Computed values

La3Bi5O12 in I-43m, at 600 K
functional: DFT (r2SCAN)
lattice thermal conductivity (k_L): 1.2 W/(m K)
lattice thermal conductivity κ_pure of isotopically pure material: 1.2 W/(m K)
polycrystalline lattice thermal conductivity (100 nm grain size): 1.0 W/(m K)
thermal diffusivity of the lattice: 0.58 mm²/s
C_V: 2.16 MJ/(m³ K)
anharmonic linewidth/frequency (heat-capacity-weighted, %): 7.9

AlGaTe2 in P-6m2
functional: HSE06 with spin–orbit coupling
Seebeck coefficient along a at zero doping and T = 600 K: -532 μV/K
Seebeck coefficient along a at zero doping and T = 900 K: -398 μV/K
undoped thermopower at 600 K with ∇T along c: 797 μV/K
undoped thermopower at 900 K with ∇T along c: 563 μV/K

As2Se2S in C2/m
functional: r²SCAN+rVV10
dω/dP of the highest-frequency phonon: -31.6 cm-1/GPa
mode Grüneisen parameter γ(ω_max): -1.64
minimum mode Grüneisen parameter for frequencies at or above 50 cm-1: -1.64
modulus of volume elasticity: 17 GPa

Sr2Nb2O7 (strontium pyroniobate) in Cmcm
functional: DFT (r2SCAN)
remark: has imaginary modes
optical dielectric constant: 4.51
index of refraction (n): 2.12
birefringence: 0.123
normal-incidence reflectance below the band gap: 0.129
electronic polarizability volume: 19.8 Å³ per formula unit
highest longitudinal-optic (LO) polar mode frequency: 859 cm⁻¹
experimental value: Sr2Nb2O7 (Cmc21): refractive index = 2.16 (at 589 nm, middle principal value)

VSr2S4 in Pnn2
functional: r²SCAN+rVV10
remark: without LO-TO splitting
ω_max(Γ): 463 cm⁻¹

La2BaF8 in C2/m
functional: DFT (r2SCAN)
remark: without LO-TO splitting
ω_max(Γ): 407 cm⁻¹

CaBa3O4 in Amm2
functional: DFT (r2SCAN)
remark: signs depend on the cell's orientation
NLO coefficient d32: -2.42 pm/V
NLO coefficient d31: 1.98 pm/V
NLO coefficient d33: 0.74 pm/V

SnAu2BaSe3S in P1, hole transport
functional: HSE06 with spin–orbit coupling
thermoelectric power at 600 K and a carrier density of 1e+18 cm⁻³: 509 μV/K
thermoelectric power at 600 K and a carrier density of 1e+19 cm⁻³: 312 μV/K
thermoelectric power at 600 K and a carrier density of 1e+20 cm⁻³: 133 μV/K